Calculations on a Ga atom (bonded to 4 O; 2.78 Å from the defect) at an O vacancy holding one H (charge -1; as H on metal; the missing O was bonded to 3 In; nearest metals In at 1.9 Å, In at 1.9 Å, In at 2.0 Å, Zn at 2.9 Å and Ga at 3.5 Å) in amorphous InGaZnO₄ generated with a cooling rate of 3 K/ps with HSE06 on r²SCAN geometries (remark: such values missed their lab check; a learned potential made the glass; metals trap two of the electrons, and in HSE06 such forms are almost never as stable as charge +1; includes a lasting rearrangement of the glass) yield a quadrupole coupling C_Q of ⁷¹Ga of 16.8 MHz.
Calculations on a Ga atom (bonded to 5 O; 2.70 Å from the defect) at an O vacancy (charge +2; the missing O was bonded to 3 Ga; nearest metals Ga at 2.0 Å, Ga at 2.1 Å, Ga at 2.7 Å, Ga at 3.0 Å and Ga at 3.0 Å) in amorphous Ga2O3 with LAK on r²SCAN geometries (remark: such values missed their lab check; a learned potential made the glass) yield a quadrupole coupling C_Q of ⁷¹Ga of -26.8 MHz.
With LAK on r²SCAN geometries, we obtain for a Ga atom (bonded to 4 O at 1.83 to 1.88 Å) in amorphous In-Ga-Zn oxide (In:Ga:Zn = 4:2:3) (defect-free, quenched sample 2) (remark: such values missed their lab check; a learned potential made the glass) a quadrupole coupling C_Q of ⁷¹Ga of 6.4 MHz.
Calculations on a Ga atom (bonded to 4 O; to 5 O without the defect; 3.41 Å from the defect) at interstitial H (charge -1; as a hydroxyl; nearest metals Ga at 2.4 Å, Zn at 2.5 Å, In at 3.1 Å, Ga at 3.4 Å and Zn at 3.7 Å) in non-crystalline In–Ga–Zn oxide with [In]:[Ga]:[Zn] = 1:3:2 with HSE06 on r²SCAN geometries (remark: such values missed their lab check; a learned potential made the glass; it may ionize in a larger cell; metals trap two of the electrons, and in HSE06 such forms are almost never as stable as charge +1) yield a quadrupole coupling C_Q of ⁷¹Ga of -21.0 MHz.
With HSE06 on r²SCAN geometries, we obtain for a Ga atom (bonded to 4 O; to 5 O without the defect; 2.09 Å from the defect) at an O vacancy (charge 0; the missing O was bonded to 1 In, 2 Ga and 1 Zn; nearest metals Ga at 1.6 Å, In at 1.7 Å, Ga at 2.1 Å, Zn at 2.5 Å and Zn at 3.6 Å) in non-crystalline In–Ga–Zn oxide with [In]:[Ga]:[Zn] = 1:2:1 (remark: such values missed their lab check; a learned potential made the glass) a quadrupole coupling C_Q of ⁷¹Ga of 23.9 MHz.
With HSE06 on r²SCAN geometries, we obtain for a Ga atom (bonded to 5 O at 1.88 to 2.08 Å) in non-crystalline In–Ga–Zn oxide with [In]:[Ga]:[Zn] = 2:2:1 (undefected host, quenched structure no. 6) (remark: such values missed their lab check; a learned potential made the glass) a quadrupole coupling C_Q of ⁷¹Ga of 14.1 MHz.